Computed values

| formula | space group | system | functional | result |
|---|---|---|---|---|
| YLuBi$_2$ | P4/mmm | lattice parameters set to YUBi$_2$ values | PBEsol | mean distance to the nearest neighbour 3.112 Å; mean distance from the Lu site to its 6 nearest neighbours 3.119 Å |
| Ni$_4$Si | P4/nmm | lattice parameters set to Pt$_4$Si values | PBEsol | mean distance to the nearest neighbour 2.525 Å; mean distance from the Ni site to its first shell of neighbours 2.628 Å |
| Mg$_2$Ag$_3$PdAl$_4$ | P1 | uniaxial ε_[100] = +2.4%, ε$_⊥$ = 0 | r²SCAN | mean distance to the nearest neighbour 2.672 Å; shortest distance from Pd to its first shell of neighbours 2.529 Å; longest distance from Pd to its first shell of neighbours 3.102 Å |
| MgSn$_2$As$_2$ | Cmc2$_1$ | uniaxial ε_[100] = +2%, ε$_⊥$ = 0 | PBEsol | mean distance to the nearest neighbour 2.776 Å; shortest distance from As to its first shell of neighbours 2.696 Å; longest distance from As to its first shell of neighbours 3.122 Å |